Simulation summary

With r2SCAN meta-GGA, we obtain for interstitial O near the interface of SiO2 on Si0.5Ge0.5(001) strained to Si (depth 0.9 Å in Si0.5Ge0.5 (interface 2), 2-fold Si coordination for q = 0, 2-fold for q = -2) (remark: one site in one model; shallow levels aren't counted; the defect moves or rebonds away from this site) a thermodynamically stable charge state for all Fermi levels in the Si0.5Ge0.5 gap of 0.00 e.